Calculations on the (1131) surface of TiAl12 in Cmmm with r²SCAN (remark: on (1 13 1), next to Al) yield an E$_{ads}$(dissociated N$_2$, adjacent fragments, r2SCAN) of -3.22 eV.
Calculations on BeGaPSe in R3m, rhombohedral with r2SCAN+rVV10 yield a shear modulus G of 54 GPa and an E of 133 GPa.